* cubic PtCa8N4 (F-43m), at a temperature of 300 K: DFT (r2SCAN) frequency below which heat is carried (50%) 88 cm-1, frequency below which heat is carried (90%) 219 cm-1
* rhombohedral MgPtB2O6 (R-3), at a temperature of 600 K: DFT (r2SCAN) frequency below which heat is carried (50%) 98 cm-1, frequency below which heat is carried (90%) 244 cm-1